Calculated properties

Y₄Zn₄AlPb (P4/m), -0.8% (100) biaxial strain by GGA-PBEsol -> density of states within about 0.2 eV of the Fermi energy 0.675 states/eV per atom, E(ε) − E(0) 1.240 meV/atom, average in-plane stress (σxx + σyy)/2 (tensile > 0) -1.151 GPa
ScPt₆Bi (P4/mmm) by r²SCAN -> density of states within about 0.2 eV of the Fermi energy 0.418 states/eV per atom
CrSn2 (P6222), +0.75% biaxial strain in the (0001) plane by r2SCAN+SOC -> density of states within about 0.2 eV of the Fermi energy 0.625 states/eV per atom, largest on-site spin moment 3.465 Bohr magnetons, maximum absolute local orbital moment 0.018 Bohr magnetons
Al5N3PBi (R3m) by GGA-PBEsol -> density of states within about 0.2 eV of the Fermi energy 0.168 states/eV per atom
Ti2NbCo3 (Amm2) by r²SCAN -> density of states within about 0.2 eV of the Fermi energy 0.929 states/eV per atom, spin polarization ratio near the Fermi energy -26.54 %, largest on-site spin moment 1.609 Bohr magnetons
Pt₇Al (Fm-3m) by r²SCAN (remark: doubtful: the average over energy may be far from the value at the Fermi level itself, and can even change the other way) -> density of states within about 0.2 eV of the Fermi energy 1.023 states/eV per atom
CuCdGe₂As₄ (I-4), +2.4% (001) biaxial strain by r²SCAN (remark: doubtful: the average over energy may be far from the value at the Fermi level itself, and can even change the other way) -> density of states within about 0.2 eV of the Fermi energy 0.474 states/eV per atom
CdSb₂ (I4₁22) by DFT-LDA -> density of states within about 0.2 eV of the Fermi energy 0.167 states/eV per atom, Voigt–Reuss–Hill shear modulus 15.00 GPa, isotropic Young's modulus in the Voigt–Reuss–Hill (VRH) scheme 40.05 GPa, C11 43.45 GPa, C12 36.39 GPa, C13 35.96 GPa